| Compound | Space group | System | Functional | Remark | Result |
|---|---|---|---|---|---|
| bixbyite In2O3 | Ia-3 | (Ti_{In}–O_{i}) defect complex, charge +2, C1 symmetry, atom: the defect's O, with 1 O, 1 Ti and 1 In as neighbours | DFT-r2SCAN | further local modes may be missing | on-site force constant along the stiffest axis (all other atoms fixed) 35.6 eV/Å²; intermediate principal value of the onsite force-constant tensor Φii (all other atoms clamped) 9.65 eV/Å²; self-force constant along the softest principal axis with the rest of the lattice frozen 3.45 eV/Å² |
| beta-Ga2O3 | - | (Mg_{Ga}–Si_{Ga}) defect complex, charge +1, spin 1/2, on the Ga site with 4 O at a mean 1.84 Å and the Ga site with 6 O at a mean 2.00 Å, about C1 symmetry, nucleus: Ga with 6 O at 1.94 to 2.09 Å, 2.09 Å from the atom with the most spin | PBEsol on HSE06 geometries | the isotropic part lacks core polarization | ⁶⁹Ga isotropic hyperfine coupling -40.9 MHz; dipolar hyperfine coupling T(⁶⁹Ga) (A∥ = A_iso + 2T) -0.40 MHz |
| AlN | - | Pt_{Al}, charge +1, spin 1, about C3v symmetry, nucleus: Al with 4 N at 1.88 to 1.90 Å, 5.39 Å from the atom with the most spin, mean of 3 alike | DFT-HSE06 | the isotropic part lacks core polarization | smallest-magnitude principal value of the ²⁷Al hyperfine tensor 0.00 MHz; intermediate-magnitude principal value of the ²⁷Al hyperfine tensor -0.49 MHz; aluminum-27 A-tensor principal value with the largest magnitude -0.55 MHz |
| bare Ru(0001) | - | surface Ru atom (bonded to 9 Ru, and to Al of the adsorbate; level with the adsorbate-free surface's top heavy atom; one of 3 alike) beside the adsorbed product of the step AlMe2* → AlMe* + Me* (earlier: AlMe3 monomer dissociates at its bond to Me), coverage 0.99 per nm² | RPBE ΔSCF on r²SCAN+rVV10 geometries | its lab check passed, but had no case like this; one Me had left the Al atom beforehand, which the equation doesn't show; the product may have lower forms | Ru 3d5/2 BE (vs. EF, one-point calibration to experiment) 279.62 eV; Ru 3d5/2 CLS relative to the substrate component -0.38 eV |
| sphalerite (ZnS) | - | Ti_{Zn}, lowest formation energy configuration for each q | DFT-HSE06 | not checked against measurements | lowest of the three principal elastic dipole components, charge +1, Fermi level pinned to the VBM (positive = lattice dilation) 3.6 eV; middle of the three eigenvalues of the elastic dipole P, charge state q = +1, Fermi level pinned at the VBM, P > 0 for expansion 3.6 eV; largest principal elastic dipole component, q = +1, Fermi level referenced to and set at the VBM (positive sign for lattice dilation) 4.5 eV |
| Mg3CdTe4 | P-43m | Mo_{Cd}, ordered alloy | DD-RSH-CAM | - | ZPL energy for electron capture by the +1 charge state 2.08 eV; reorganization energy for electron capture by the q = +1 defect 0.38 eV; mean energy of the phonons coupled to electron capture by a center of charge +1 23 meV; lower bound on the Huang–Rhys factor S for electron capture in charge state +1 16.6; classical barrier for electron capture by multiphonon emission at a center of charge +1 1.89 eV; vertical emission energy for radiative electron capture by the +1 state 1.70 eV |
| Ge-substituted AlSb (F-43m, 1.56% Ge occupancy on the Al site, 2.7×10²⁰ cm⁻³) | - | periodic doping, neutral charge state, lattice vectors held at pristine r2SCAN+rVV10 values, SOC off | TASK on r²SCAN geometries | not checked against measurements | EV(doped) − EV(undoped) with the host cores aligned -0.006 eV; remaining spectral weight at the top of the valence band 100 %; proportion of the VBM wavefunction residing on Ge 0.3 %; valence band edge spin splitting (minority minus majority) 0.008 eV; energy shift of the bottom of the conduction band on doping, with the cores of the host atoms lined up 0.001 eV; Bloch spectral weight of the CB edge 95 % |
| fluorine incorporated in place of oxygen in an amorphous oxide of In, Ga and Zn in the atomic ratio 4:1:1 | - | averaged over sites | HSE06 (relaxed in HSE06) + transition-state theory with r²SCAN prefactors | a learned potential made the glass; not checked against measurements; a lower hop is often missed; one hop doesn't show how mobile it is | log₁₀(k/s⁻¹) for the lowest-barrier F hop to another site, q = +1, 100 °C -8.7; log₁₀(k/s⁻¹) for the lowest-barrier F hop to another site, q = +1, 250 °C -2.4; log₁₀(k/s⁻¹) for the lowest-barrier F hop to another site, q = +1, 400 °C 1.1 |